Calculated properties

At the ωB97X-D3(BJ) level, an intermediate of the gas-phase ligand exchange Rh(CH2CHCH2)3 + AlH3 → RhH(CH2CHCH2)2 + AlH2(CH2CHCH2) (singlet, with both the old and the new bonds) shows a Al-C distance (bond that the reaction forms) of 2.02 Å and a Al-C Mayer bond order (bond that the reaction forms) of 0.93.